Calculated properties

1. calcium palladium antimonide Ca2Pd6Sb3 (P-62m), (10-10) surface plane, 6.6 Å film: PET-OMat-S (machine-learned potential) E_surf 0.69 J/m2